DFT results

With LDA (VWN), we obtain for TiV₂Mn (Immm, orthorhombic) a density of states within about 0.4 eV of the Fermi level of 1.049 states/eV per atom.
Calculations on Al3GaTe4 (Pm-3m) with hybrid DFT (HSE06) yield a density of states within about 0.4 eV of the Fermi level of 0.336 states/eV per atom.
With optB86b-vdW, we obtain for NiPtCu₈ (P4/m, tetragonal) a density of states within about 0.4 eV of the Fermi level of 0.455 states/eV per atom.
Calculations on Mn₃PtN (P4̄m2, tetragonal) with DFT (PBEsol) yield a density of states within about 0.4 eV of the Fermi level of 0.812 states/eV per atom, a shear modulus (Hill average) of 105.5 GPa, a Young's modulus (Hill average) of 265.0 GPa, an elastic constant C11 of 350.5 GPa, an elastic constant C12 of 80.88 GPa and an elastic constant C13 of 104.7 GPa.
Calculations on Ta4Nb2V (Cmmm) with DFT (PBEsol) yield a density of states within about 0.4 eV of the Fermi level of 0.997 states/eV per atom, a shear modulus (Hill average) of 56.62 GPa, a Young's modulus (Hill average) of 155.0 GPa, a highest zone-centre vibration of the computed cell of 336.0 cm⁻¹, an energy of mixing from Ta4V3 and Ta4Nb3 in the P6/mmm structure of 4.256 meV/atom and a Poisson's ratio (Hill average) of 0.369.
With hybrid DFT (HSE06), we obtain for Rh₃AuZn₂ (P4/mmm, tetragonal) a density of states within about 0.4 eV of the Fermi level of 0.598 states/eV per atom.
With optB88-vdW, we obtain for WTeSe₄ (P2/m, monoclinic) a density of states within about 0.4 eV of the Fermi level of 0.528 states/eV per atom and a highest zone-centre vibration of the computed cell of 215.7 cm⁻¹.
Calculations on YMnCoGe₂ (F222, orthorhombic) with DFT (PBEsol) yield a density of states within about 0.4 eV of the Fermi level of 0.828 states/eV per atom, a spin polarisation near the Fermi level of -26.58 %, a highest zone-centre vibration of the computed cell of 303.9 cm⁻¹ and a largest spin moment on one atom of 2.234 μB.
With WC, we obtain for Sc3Ir3Co3Al2In (Imm2) a density of states within about 0.4 eV of the Fermi level of 0.390 states/eV per atom.
With HSE03, we obtain for Sn₉Si (I4̄, tetragonal) a density of states within about 0.4 eV of the Fermi level of 0.034 states/eV per atom.
With DFT (r2SCAN), we obtain for PbO2 (Pnma) a density of states within about 0.4 eV of the Fermi level of 0.540 states/eV per atom.
With DFT (PBEsol), we obtain for Hf₃VO₈ (Immm, orthorhombic) a density of states within about 0.4 eV of the Fermi level of 0.303 states/eV per atom, a spin polarisation near the Fermi level of 99.10 %, a shear modulus (Hill average) of 97.02 GPa, a Young's modulus (Hill average) of 254.2 GPa, a highest zone-centre vibration of the computed cell of 795.6 cm⁻¹ and a largest spin moment on one atom of 0.861 μB.
With r²SCAN+SOC, we obtain for Sr₂PN (Cm, monoclinic) a density of states within about 0.4 eV of the Fermi level of 0.496 states/eV per atom.
Calculations on Co₉CuPd₂ (Immm, orthorhombic) with HSE12s (remark: doubtful: the cell isn't fully relaxed) yield a density of states within about 0.4 eV of the Fermi level of 0.290 states/eV per atom, a spin polarisation near the Fermi level of -18.72 % and a largest spin moment on one atom of 2.614 μB.
With HSE06+D3(BJ), we obtain for GeSe (Cmc2₁, orthorhombic) a density of states within about 0.4 eV of the Fermi level of 0.035 states/eV per atom.
With vdW-DF, we obtain for Sr₂PtAuZn₂Si₄ (C222, orthorhombic) a density of states within about 0.4 eV of the Fermi level of 0.296 states/eV per atom and an energy of mixing from SrAuZnSi2 and SrPtZnSi2 in the I-4m2 structure of -5.347 meV/atom.